Computed values

BeHg$_2$SeTe$_2$ in #119 by DFT-PBEsol -> volume per atom 28.3 Å³ per atom
InScN$_2$ in #166, at p = 8 GPa by DFT-PBEsol -> m$_h$* (harmonic average over directions) 0.395 m_0
O3-type sodium thiochromite in #166 by DFT (r2SCAN) -> net magnetic moment μ 0.75 Bohr magnetons per atom
CrSnTe$_3$, two-dimensional structure by DFT-PBEsol -> VBM depth below vacuum 4.83 eV
Cu$_2$Nb in #181, at p = 1.5 GPa by DFT-PBEsol -> electronic density of states near the Fermi level (within about 0.2 eV) 0.672 states/eV per atom
NiSi2 in Fm-3m, +1.8% shear strain between [001] and [110] by GFN1-xTB (tight binding) (remark: without LO-TO splitting) -> maximum zone-center phonon frequency (no LO-TO splitting) 195 cm-1
Sn$_2$BiNaO$_6$ in #12 by HSE06@PBE -> calculated band gap E$_g$ 3.03 eV
Ga$_2$In$_2$NAs$_3$ in #160 by PET-OMat-S (machine-learned potential) -> C$_{44}$ 18.92 GPa, Poisson's ratio from the Hill-averaged bulk and shear moduli 0.308, estimated Vickers hardness (empirical correlation) 4.101 GPa, longitudinal sound velocity v$_l$ (polycrystalline) 4.228 km/s, polycrystalline shear wave velocity 2.229 km/s, Debye temperature (elastic) 260.6 K
Si$_3$CO$_8$ in #65 by DFT-PBE -> conduction-band effective mass 0.53 m_0
Al$_5$InSb$_6$ in #157 by DFT-PBE -> conduction-band effective mass 0.15 m_0
AlHf$_3$C$_2$ MAX phase by MACE-MPA-0 (machine-learned potential) -> bulk modulus K 176 GPa
V$_2$PdO$_6$ in #146 by PBE+U -> volume per atom 12.8 Å³ per atom